When the (110) surface of NbNi2Al (P4/mmm) (9.8 Å film) is calculated with PBEsol+DMFT, the max. long-lived d moment (PM state) is 0.233 Bohr magnetons, the maximum equal-time d-shell moment is 1.794 Bohr magnetons and the m*/m_band is 1.264.

We ran PBEsol+DMFT on orthorhombic FeCo5(010) surface (Cmmm, orthorhombic) (5.3 Å film) and found that its max. long-lived d moment (PM state) is 2.205 Bohr magnetons and its maximum equal-time d-shell moment is 2.566 Bohr magnetons.

When tetragonal YFe4Sn6 (I-42m, tetragonal) is calculated with PBEsol+DMFT, the max. long-lived d moment (PM state) is 1.046 Bohr magnetons, the maximum equal-time d-shell moment is 2.013 Bohr magnetons and the m*/m_band is 2.460.

We ran PBEsol+DMFT on tetragonal CrN (I4/m, tetragonal) and found that its max. long-lived d moment (PM state) is 0.341 Bohr magnetons, its maximum equal-time d-shell moment is 1.926 Bohr magnetons and its m*/m_band is 1.402.

We ran PBEsol+DMFT on the (110) surface of Co4Ga3Al (P4/mmm) (4.0 Å film) and found that its max. long-lived d moment (PM state) is 0.666 Bohr magnetons, its maximum equal-time d-shell moment is 1.505 Bohr magnetons and its m*/m_band is 2.264.

We ran PBEsol+DMFT on Zn substituting for Ga (12-fold site) in LaRhGa5 (P4/mmm) (1 in 20) and found that its max. long-lived d moment (PM state) is 0.055 Bohr magnetons and its maximum equal-time d-shell moment is 1.167 Bohr magnetons.

We ran PBEsol+DMFT on NiC2N2Se2 (C2/m) and found that its max. long-lived d moment (PM state) is 1.747 Bohr magnetons and its maximum equal-time d-shell moment is 1.834 Bohr magnetons.

When a neutral Ga-on-Cr antisite in CrGaAl2 (I4/mmm) (32-atom cell) is calculated with PBEsol+DMFT, the max. long-lived d moment (PM state) is 1.897 Bohr magnetons and the maximum equal-time d-shell moment is 2.629 Bohr magnetons.

When tetragonal Sc5Co4Ga(101) surface (P4/mmm, tetragonal) (9.2 Å film) is calculated with PBEsol+DMFT, the max. long-lived d moment (PM state) is 0.748 Bohr magnetons, the maximum equal-time d-shell moment is 1.524 Bohr magnetons and the m*/m_band is 1.658.

When Zr substituting for Ti (Zr_Ti) (8-fold site) in hexagonal Ti5Si3O (P63/mcm, hexagonal) (10% Zr) is calculated with PBEsol+DMFT, the max. long-lived d moment (PM state) is 0.134 Bohr magnetons and the maximum equal-time d-shell moment is 1.647 Bohr magnetons.

When Ca2NiC2 (P-3m1) is calculated with PBEsol+DMFT, the max. long-lived d moment (PM state) is 0.034 Bohr magnetons, the maximum equal-time d-shell moment is 0.949 Bohr magnetons and the m*/m_band is 1.021.

When monoclinic FeAg3F7 (Cm, monoclinic) is calculated with PBEsol+DMFT, the max. long-lived d moment (PM state) is 4.813 Bohr magnetons and the maximum equal-time d-shell moment is 4.831 Bohr magnetons.

When Ni2TeSe3 (R-3m) is calculated with PBEsol+DMFT, the max. long-lived d moment (PM state) is 0.100 Bohr magnetons, the maximum equal-time d-shell moment is 1.083 Bohr magnetons and the m*/m_band is 1.117.

We ran PBEsol+DMFT on orthorhombic RuCo4Al2Si3 (Amm2, orthorhombic) and found that its max. long-lived d moment (PM state) is 0.338 Bohr magnetons, its maximum equal-time d-shell moment is 1.371 Bohr magnetons and its m*/m_band is 1.534.

We ran PBEsol+DMFT on hexagonal MnFe3(0001) surface (P63/mmc, hexagonal) (5.8 Å film) and found that its max. long-lived d moment (PM state) is 3.789 Bohr magnetons and its maximum equal-time d-shell moment is 3.891 Bohr magnetons.

We ran PBEsol+DMFT on orthorhombic Nb2WRuO8(010) surface (Cmmm, orthorhombic) (6.9 Å film) and found that its max. long-lived d moment (PM state) is 0.727 Bohr magnetons, its maximum equal-time d-shell moment is 1.400 Bohr magnetons and its m*/m_band is 2.022.

When tetragonal Ti2TaGe(110) surface (P4/mmm, tetragonal) (4.7 Å film) is calculated with PBEsol+DMFT, the max. long-lived d moment (PM state) is 0.299 Bohr magnetons, the maximum equal-time d-shell moment is 1.644 Bohr magnetons and the m*/m_band is 1.189.

When a (100)-oriented film of Pt8Al (about 8 Å thick ({110} on the underlying cubic axes), with Pd for the outermost Pt) is calculated with PBEsol+DMFT, the max. long-lived d moment (PM state) is 0.067 Bohr magnetons, the maximum equal-time d-shell moment is 0.735 Bohr magnetons and the m*/m_band is 1.039.

When tetragonal ScTa4Fe5(110) surface (P4/mmm, tetragonal) (4.3 Å film) is calculated with PBEsol+DMFT, the max. long-lived d moment (PM state) is 0.428 Bohr magnetons, the maximum equal-time d-shell moment is 1.789 Bohr magnetons and the m*/m_band is 1.314.

When Ga substituting for Ni (site 2 of 3) in Ba6Ni5O15 (R32) (1 in 5) is calculated with PBEsol+DMFT, the max. long-lived d moment (PM state) is 0.525 Bohr magnetons and the maximum equal-time d-shell moment is 1.254 Bohr magnetons.

When a (100)-oriented film of YRu2GeSi (about 8 Å thick) is calculated with PBEsol+DMFT, the max. long-lived d moment (PM state) is 0.159 Bohr magnetons, the maximum equal-time d-shell moment is 1.468 Bohr magnetons and the m*/m_band is 1.125.

When Al substituting for Co (Al_Co) (8-fold site) in hexagonal Co5Si3 (P63/mcm, hexagonal) (1 in 20) is calculated with PBEsol+DMFT, the max. long-lived d moment (PM state) is 0.379 Bohr magnetons and the maximum equal-time d-shell moment is 1.390 Bohr magnetons.

When a neutral O vacancy (Vac_O) (next to 2 Fe and 4 Mg) in tetragonal Mg6VFeO8 (P4/mmm, tetragonal) (32-atom cell) is calculated with PBEsol+DMFT, the max. long-lived d moment (PM state) is 3.849 Bohr magnetons and the maximum equal-time d-shell moment is 3.875 Bohr magnetons.

When trigonal BaIrRhO6 (P312, trigonal) is calculated with PBEsol+DMFT, the max. long-lived d moment (PM state) is 0.038 Bohr magnetons and the maximum equal-time d-shell moment is 1.282 Bohr magnetons.

When a neutral W antisite on the Nb site (W_Nb) in rhombohedral TaNbW2C3 (R3m, rhombohedral) (28-atom cell) is calculated with PBEsol+DMFT, the max. long-lived d moment (PM state) is 0.117 Bohr magnetons and the maximum equal-time d-shell moment is 1.687 Bohr magnetons.

When wolframite NiWO4 is calculated with PBEsol+DMFT (remark: not the ground state), the max. long-lived d moment (PM state) is 1.814 Bohr magnetons and the maximum equal-time d-shell moment is 1.871 Bohr magnetons.

When Sn substituting for Ga (Sn_Ga) in orthorhombic Ga2MnWO8 (Cmmm, orthorhombic) (1 in 8) is calculated with PBEsol+DMFT, the max. long-lived d moment (PM state) is 3.107 Bohr magnetons and the maximum equal-time d-shell moment is 3.290 Bohr magnetons.

We ran PBEsol+DMFT on rhombohedral Mn3N2 (R-3c, rhombohedral) and found that its max. long-lived d moment (PM state) is 4.119 Bohr magnetons and its maximum equal-time d-shell moment is 4.234 Bohr magnetons.

When Ni substituting for Si (Ni_Si) (site 2 of 3) in orthorhombic BaSi2 (1 in 16) is calculated with PBEsol+DMFT, the max. long-lived d moment (PM state) is 0.011 Bohr magnetons and the maximum equal-time d-shell moment is 0.614 Bohr magnetons.

We ran PBEsol+DMFT on monoclinic Y2Cu2O5(010) surface (C2/m, monoclinic) (5.8 Å film) and found that its max. long-lived d moment (PM state) is 0.395 Bohr magnetons, its maximum equal-time d-shell moment is 0.911 Bohr magnetons and its m*/m_band is 1.871.

When a (110) film of MnAl4 (about 9 Å thick ({210} on the underlying cubic axes), with Tl for the outermost Al) is calculated with PBEsol+DMFT, the max. long-lived d moment (PM state) is 1.845 Bohr magnetons and the maximum equal-time d-shell moment is 2.538 Bohr magnetons.

When Ga substituting for Al (Ga_Al) (site 5 of 5) in tetragonal CoNiCu3Al5 (P4mm, tetragonal) (1 in 20) is calculated with PBEsol+DMFT, the max. long-lived d moment (PM state) is 0.292 Bohr magnetons and the maximum equal-time d-shell moment is 1.323 Bohr magnetons.